Calculated properties

ordered ZnSe₀.₅Te₀.₅ (I4̄2d) by DD-RSH-CAM => calculated band gap 2.5 eV; vs experiment: ZnSe0.5Te0.5 (alloy, F-43m): band gap 2.12 eV
AlIn₃P₃As (Amm2), -2.4% biaxial strain in the (010) plane by DD-RSH-CAM => calculated band gap 1.7 eV
Ta2O5 (C2/m), +2% biaxial strain in the (100) plane by hybrid DFT (HSE06) => calculated band gap 4.1 eV; vs experiment: Ta2O5 (phase not stated): band gap 4.0 eV (n-type)
AuBGeO₄ (I4̄), on the lattice of AgBGeO4 by hybrid DFT (HSE06) => calculated band gap 2.1 eV
FeGa2 (Pmmm) by DFT (r2SCAN) => calculated band gap 0.0 eV
HfTiPd (P4/nmm), on the lattice of HfTiCu by vdW-DF3-opt2 => calculated band gap 0.0 eV
PdSrH₄ (Immm) by evGW0@PBEsol => calculated band gap 2.9 eV
ordered CdS₀.₆Te₀.₄ (R3m) by HISS+SOC => calculated band gap 0.7 eV; vs experiment: CdS0.6Te0.4 (alloy): optical gap 1.54 eV (film, direct allowed transition, Tauc plot)